{"formula": "rhombohedral ordered AlAs0.5Sb0.5", "sg": "R3m", "case": "V(As)^0 defect, 28-atom cell, from the pure elements", "xc": "SCAN", "remark": "doubtful: it includes the strain energy of another functional's geometry", "formation energy [eV]": 4.4}
{"formula": "thortveitite-type In2Si2O7", "xc": "PBEsol", "shortest distance between two atoms [Å]": 1.620}
{"formula": "monoclinic GaIn5Se6", "sg": "Cm", "xc": "PET-MAD-S 1.6+D3(BJ) (machine-learned potential)", "shear modulus (Hill average) [GPa]": 16.06, "Young's modulus (Hill average) [GPa]": 40.82, "Poisson's ratio (Hill average)": 0.271}
{"formula": "rhombohedral AlInAsSb(11-20) slab", "sg": "R3m", "case": "6.5 Å film", "xc": "HSEsol", "ionization potential [eV]": 5.4}